Computed values

We ran transition-state theory on r²SCAN+rVV10 on the reaction O-H* + AlMe3 → O-AlMe2* + CH4 (AlMe3 = trimethylaluminium) at a full inhibitor layer of bis(dimethylamino)dimethylsilane (bound by SiMe2(NMe2)2 + H* → SiC4H12N* + C2H7N; 2.1 per nm²), less one molecule per cell, on a-SiO₂ (4.1 OH/nm²) (A = 1.45 nm², P = 10 Pa) (remark: not checked against measurements; one patch of a glass that a learned potential made; the reference layer relaxed to a lower form; the slab has a lower form; with estimated vibrations) and found that its log10 of the net rate per site in s⁻¹ at 150 °C, ignoring competing reactions is 3.7, its log10 of the net rate per site in s⁻¹ at 250 °C, ignoring competing reactions is 3.3 and its log10 of the net rate per site in s⁻¹ at 350 °C, ignoring competing reactions is 2.8.